First-principles data

Formula; Case; Method; Remark; Result
bare β-Si3N4(0001) surface; reaction Hf(NMe2)4 → Hf(NMe2)3* + NMe2* (dissociative adsorption), 1.50 nm² supercell; ωB97M-V//r2SCAN+rVV10; "not checked against measurements; other bonds change too"; reaction energy (from the separated reactants to the product) -6.21 eV
dissociation step *Mo(CO)2(NO) → *Mo(CO)2 + *NO on the (110) facet of Mo; -; RPBE//rev-vdW-DF2; this method puts whole depositions too far uphill; reaction energy (each species adsorbed separately) 0.01 eV
the reaction CC(C)CHCHCC* → CCHCHC(C)C* + C* on Ru(10-15); -; RPBE//rev-vdW-DF2; not checked against measurements; reaction energy (each species adsorbed separately) 0.32 eV
CHNH2* dissociation to CHNH* + H* at the (110) surface of tungsten; -; RPBE//rev-vdW-DF2; not checked against measurements; reaction energy (each species adsorbed separately) -1.06 eV
CH3N(CH2)NH2* dissociation to CH3N(CH)NH2* + H* at the (111) surface of rhodium; -; r2SCAN+rVV10//rev-vdW-DF2; "not checked against measurements; the slab's lower magnetic state isn't used"; reaction energy (each species adsorbed separately) -0.11 eV
amorphous SiO2 with 4.1 OH per nm²; "reaction O-H* + MoO2Cl2 → O-MoO2Cl* + HCl at a full inhibitor layer of butylphosphonic acid (bound by BuPO3H2 + OH* → PC4H10O3* + H2O; 3.4 per nm²), 1.45 nm² cell"; optB88-vdW//r2SCAN+rVV10; "not checked against measurements; one patch of a glass that a learned potential made; the separated products may be too high; the slab has a lower form"; reaction energy (from the separated reactants to the separated products) 0.85 eV
clean a-Al2O3 surface; reaction SiMe3(NMe2) → SiC4H12N* + CH3* (SiMe3(NMe2) = (dimethylamino)trimethylsilane), surface cell area 1.11 nm²; HSE06-D3(BJ)//r2SCAN+rVV10; "not checked against measurements; one patch of a glass that a learned potential made"; reaction energy (from the separated reactants to the adsorbed products) -2.64 eV
surface reaction MoF4(ads) → MoF3(ads) + F(ads) on the Mo/N-terminated (001) plane of β-Mo2N; -; r2SCAN+rVV10//rev-vdW-DF2; "this method puts whole depositions too far uphill; may include the slab's own magnetism"; reaction energy (each species adsorbed separately) 0.55 eV
TiN(111):F (one F in each N site of the next layer to grow); reaction Ru(tmm)(CO)3 → Ru(tmm)(CO)2* + CO (Ru(tmm)(CO)3 = tricarbonyl(trimethylenemethane)ruthenium), surface cell area 0.93 nm²; r2SCAN+rVV10; not checked against measurements; reaction energy (from the separated reactants to the separated products) 1.36 eV
dissociation of SiCl2N(C(CH3)(NCH3))(CH3)* into Me-amd* and SiCl2* on Ni/Si-terminated NiSi(111); Me-amd: N,N'-dimethylacetamidinate; RPBE//rev-vdW-DF2; not checked against measurements; reaction energy (each species adsorbed separately) -0.76 eV
bare Cu(100); etch step Cl2(g) → 2 Cl (each on 4 Cu) (Cl2 breaking its Cl-Cl bond), 1.01 nm² cell; RPBE//r2SCAN+rVV10; not checked against measurements; reaction energy (from the separated reactants to the product) -3.41 eV
H-terminated Si(111) with one H per top-layer Si atom; "etch step (*Si)SiCl3 + HCl(g) → *SiH + SiCl4(g) (HCl breaking the last Si-Si back bond; once the site has reacted with 2 HCl), 1.15 nm² supercell"; RPBE//r2SCAN+rVV10; "not checked against measurements; other bonds change too"; reaction energy (from the separated reactants to the adsorbed products, before desorption) -1.03 eV